r²SCAN predicts that NiAu6Zn12 (space group R-3m) has an ωp of 4.89 eV, an rms electron group velocity at EF of 6.98 ×10⁵ m/s, a figure of merit ρ0λ of 16.1 ×10⁻¹⁶ Ω m², a smallest principal plasma frequency of 4.45 eV, a largest intraband plasma frequency of 5.68 eV and a resistivity × MFP along the best axis of 14.4 ×10⁻¹⁶ Ω m².

r²SCAN gives orthorhombic Al5Si (space group Cmmm) an ωp of 10.87 eV, an rms electron group velocity at EF of 13.6 ×10⁵ m/s, a figure of merit ρ0λ of 6.00 ×10⁻¹⁶ Ω m², a smallest principal plasma frequency of 10.63 eV, a largest intraband plasma frequency of 11.01 eV and a resistivity × MFP along the best axis of 5.81 ×10⁻¹⁶ Ω m².

r²SCAN gives orthorhombic Ag2Au3Ge (space group Cmmm) an ωp of 6.98 eV, an rms electron group velocity at EF of 10.8 ×10⁵ m/s, a figure of merit ρ0λ of 11.5 ×10⁻¹⁶ Ω m², a smallest principal plasma frequency of 6.40 eV, a largest intraband plasma frequency of 7.42 eV and a resistivity × MFP along the best axis of 9.99 ×10⁻¹⁶ Ω m².

r2SCAN+rVV10 predicts that orthorhombic molybdenum(IV) telluride has an ωp of 1.04 eV, an rms electron group velocity at EF of 2.20 ×10⁵ m/s, a figure of merit ρ0λ of 112 ×10⁻¹⁶ Ω m², a smallest principal plasma frequency of 0.85 eV, a largest intraband plasma frequency of 1.18 eV and a resistivity × MFP along the best axis of 98.2 ×10⁻¹⁶ Ω m².

r²SCAN predicts that rhombohedral CaIr3Sn7 (space group R-3c) has an ωp of 2.70 eV, an rms electron group velocity at EF of 5.17 ×10⁵ m/s, a figure of merit ρ0λ of 36.5 ×10⁻¹⁶ Ω m², a smallest principal plasma frequency of 1.78 eV, a largest intraband plasma frequency of 3.06 eV and a resistivity × MFP along the best axis of 28.8 ×10⁻¹⁶ Ω m².

r²SCAN gives monoclinic CmZr2F12 (space group C2/m) an ωp of 0.31 eV, an rms electron group velocity at EF of 0.38 ×10⁵ m/s, a figure of merit ρ0λ of 205 ×10⁻¹⁶ Ω m², a smallest principal plasma frequency of 0.16 eV, a largest intraband plasma frequency of 0.38 eV and a resistivity × MFP along the best axis of 144 ×10⁻¹⁶ Ω m².

r²SCAN predicts that TaGa3 (space group I4/mmm) has an ωp of 2.33 eV, an rms electron group velocity at EF of 4.47 ×10⁵ m/s, a figure of merit ρ0λ of 45.6 ×10⁻¹⁶ Ω m², a smallest principal plasma frequency of 2.30 eV, a largest intraband plasma frequency of 2.39 eV and a resistivity × MFP along the best axis of 39.6 ×10⁻¹⁶ Ω m².

r²SCAN predicts that monoclinic La4RuAl (space group C2/c) has an ωp of 2.09 eV, an rms electron group velocity at EF of 2.11 ×10⁵ m/s, a figure of merit ρ0λ of 26.0 ×10⁻¹⁶ Ω m², a smallest principal plasma frequency of 1.75 eV, a largest intraband plasma frequency of 2.55 eV and a resistivity × MFP along the best axis of 18.9 ×10⁻¹⁶ Ω m².

r²SCAN predicts that orthorhombic PrAu2In4 (space group Pnma) has an ωp of 3.16 eV, an rms electron group velocity at EF of 5.62 ×10⁵ m/s, a figure of merit ρ0λ of 29.4 ×10⁻¹⁶ Ω m², a smallest principal plasma frequency of 2.39 eV, a largest intraband plasma frequency of 4.18 eV and a resistivity × MFP along the best axis of 17.0 ×10⁻¹⁶ Ω m².

r²SCAN gives rhombohedral YPt4Ga2Al (space group R-3m) an ωp of 5.11 eV, an rms electron group velocity at EF of 8.84 ×10⁵ m/s, a figure of merit ρ0λ of 17.4 ×10⁻¹⁶ Ω m², a smallest principal plasma frequency of 3.65 eV, a largest intraband plasma frequency of 5.70 eV and a resistivity × MFP along the best axis of 13.8 ×10⁻¹⁶ Ω m².

r²SCAN predicts that Fe4RhIr (space group C2/m) has an ωp of 5.58 eV, an rms electron group velocity at EF of 5.47 ×10⁵ m/s, a figure of merit ρ0λ of 10.7 ×10⁻¹⁶ Ω m², a smallest principal plasma frequency of 5.25 eV, a largest intraband plasma frequency of 5.84 eV and a resistivity × MFP along the best axis of 9.51 ×10⁻¹⁶ Ω m².

r²SCAN gives orthorhombic V6MoFe (space group Cmmm) an ωp of 5.31 eV, an rms electron group velocity at EF of 3.67 ×10⁵ m/s, a figure of merit ρ0λ of 7.20 ×10⁻¹⁶ Ω m², a smallest principal plasma frequency of 4.79 eV, a largest intraband plasma frequency of 5.91 eV and a resistivity × MFP along the best axis of 6.12 ×10⁻¹⁶ Ω m².

r2SCAN+rVV10 predicts that rhombohedral Sr2FeIr (space group R3m) has an ωp of 1.87 eV, an rms electron group velocity at EF of 2.76 ×10⁵ m/s, a figure of merit ρ0λ of 42.3 ×10⁻¹⁶ Ω m², a smallest principal plasma frequency of 1.85 eV, a largest intraband plasma frequency of 1.88 eV and a resistivity × MFP along the best axis of 41.8 ×10⁻¹⁶ Ω m².

r²SCAN predicts that monoclinic Sc2Hf3TiN6 (space group C2/m) has an ωp of 5.26 eV, an rms electron group velocity at EF of 6.67 ×10⁵ m/s, a figure of merit ρ0λ of 12.5 ×10⁻¹⁶ Ω m², a smallest principal plasma frequency of 4.46 eV, a largest intraband plasma frequency of 6.02 eV and a resistivity × MFP along the best axis of 10.0 ×10⁻¹⁶ Ω m².

r²SCAN gives tetragonal BaMg4Au4 (space group P42/nmc) an ωp of 4.26 eV, an rms electron group velocity at EF of 6.57 ×10⁵ m/s, a figure of merit ρ0λ of 19.1 ×10⁻¹⁶ Ω m², a smallest principal plasma frequency of 4.19 eV, a largest intraband plasma frequency of 4.30 eV and a resistivity × MFP along the best axis of 18.8 ×10⁻¹⁶ Ω m².

r²SCAN predicts that tetragonal BaGa4Ge3 (space group P4/mmm) has an ωp of 5.91 eV, an rms electron group velocity at EF of 10.1 ×10⁵ m/s, a figure of merit ρ0λ of 15.2 ×10⁻¹⁶ Ω m², a smallest principal plasma frequency of 2.50 eV, a largest intraband plasma frequency of 7.01 eV and a resistivity × MFP along the best axis of 11.0 ×10⁻¹⁶ Ω m².